DFT results

Task: estimate the r²SCAN+rVV10 result for the reaction Al(NMe2)2* + F* + Ga(NMe2)3(g) → Al(NMe2)3* + GaF(NMe2)2(g) at a top Al atom (originally bonded to 3 O and 3 F) on fluorinated alpha-Al<sub>2</sub>O<sub>3</sub>(0001), 15.3 F/nm² (A = 1.37 nm² per surface cell) (remark: not checked against measurements; a state may be metastable; the last uptake includes an O atom's return to its site).
Answer: ligand-uptake reaction energy 1.47 eV

Task: estimate the rev-vdW-DF2//r²SCAN+rVV10 result for the reaction AlH2* + F* + H2(g) → AlH3* + HF(g) at the added Al atom (originally bonded to 5 F) on α-AlF<sub>3</sub>(01-12) + 1 AlF<sub>3</sub> (A = 1.92 nm² per surface cell) (remark: not checked against measurements; a state may be metastable).
Answer: ligand-uptake reaction energy 2.20 eV